Task: estimate the DFT-HSE06 result for Tl₃Mn₂PdCl₉ (P-3m1).
Answer: calculated band gap 2.27 eV

Task: estimate the GW (G0W0@HSE06) result for perovskite YTiO3 (Pnma).
Answer: calculated band gap 2.58 eV
Measurements on YTiO3 (Pnma) find a band gap of 1.0 eV (Mott gap, approximate).

Q: What does DFT-HSE06 give for C₈H₈N₈O₇ (P-1)?
A: The calculated band gap is 3.02 eV.

Task: estimate the DFT-r2SCAN result for ordered Ba₀.₅Sr₂.₅Zn₂ (P4/mmm).
Answer: calculated band gap 0.00 eV